First-principles data

Calculations on a (0001)-oriented surface of Co3Fe2 (space group R-3m) (8.1 Å thick film) with r²SCAN yield a γ_surf of 2.97 J/m2.

With r²SCAN, we obtain for a (110)-oriented surface of Mo2VNb (space group Fm-3m) (4.4 Å thick film) a γ_surf of 2.74 J/m2.

With r²SCAN, we obtain for the (11-20) surface of YTlGeBr6 (space group P312) (10.8 Å film) a γ_surf of 0.18 J/m2.

With r²SCAN, we obtain for a (010)-oriented surface of LiNaTe (space group Pnma) (6.8 Å thick film) a γ_surf of 0.45 J/m2.

Calculations on a (100)-oriented surface of Ni7HfAs2 (space group I4/mmm) (7.4 Å thick film) with r²SCAN yield a γ_surf of 1.71 J/m2.

With HSE06, we obtain for the (001) surface of SrZrO3 (space group C2/c) (5.5 Å film) a γ_surf of 0.86 J/m2.

Calculations on the (110) surface of IrNi3B2 (space group C2/m) (10.1 Å film) with r2SCAN+rVV10 yield a γ_surf of 2.83 J/m2.

Calculations on a (110)-oriented surface of TlHg (space group Pm-3m) (8.0 Å thick film) with vdW-DF yield a γ_surf of 0.36 J/m2.